{"formula": "tetragonal Cs2AgPbCl6", "sg": "I4/m", "xc": "vdW-DF-cx", "near-Fermi-level density of states (DOS, window half-width ≈ 0.4 eV) [states/eV per atom]": 0.151}
{"formula": "tetragonal CaIrSn3", "sg": "I4mm", "case": "neutral H interstitial defect (H_i), 25-atom supercell", "xc": "HSE", "near-Fermi-level density of states (DOS, window half-width ≈ 0.4 eV) [states/eV per atom]": 0.286}
{"formula": "tetragonal LaSc3Zn4", "sg": "P4/mmm", "xc": "HSE", "near-Fermi-level density of states (DOS, window half-width ≈ 0.4 eV) [states/eV per atom]": 0.644}
{"formula": "Nb2Mo3N5", "sg": "P-6m2", "case": "neutral Mo vacancy (site 2 of 2), 40-atom cell", "xc": "HISS", "near-Fermi-level density of states (DOS, window half-width ≈ 0.4 eV) [states/eV per atom]": 0.256}